Computed values

amorphous HfO2 with 6.7 OH per nm², reaction OH* + OctSH → C8H17S* + H2O (OctSH = 1-octanethiol), 2.39 nm² cell, gas at 10 Pa; transition-state theory on rev-vdW-DF2//r²SCAN+rVV10 (remark: this method missed its lab check on sticking probabilities; a lower path may exist; one patch of a glass that a learned potential made); Arrhenius activation energy at 250 °C, relative to the adsorbed state 0.49 eV; log k (base 10, k in s⁻¹) for the surface reaction from the adsorbed state at 250 °C 7.5; log10 of the reverse rate constant in s⁻¹ at 250 °C 12.1; base-10 logarithm of the reactive sticking coefficient, 250 °C -3.4